Calculations on a Hf atom (bonded to 7 O at 1.96 to 2.43 Å; 1.9 Å from the defect's centre; 4.8 Å into the amorphous HfO2 from the interface) at an O vacancy (charge +2; 3.7 Å into the amorphous HfO2 from the interface) in a stack of a-HfO2/a-InGaZn4O7 stack with HSE06 hybrid DFT (remark: one small model of the interface; includes a wider rearrangement of the stack; atoms move off their sites; the defect has rebonded away from its first site) yield a ground-state intrinsic atomic orbital (IAO) charge on the hafnium atom of 1.56 e.